We ran HSE03 on rock-salt VO (Fm-3m) (+3% biaxial strain in the (110) plane) and found that its maximum spin magnetic moment on a single atom is 2.516 Bohr magnetons.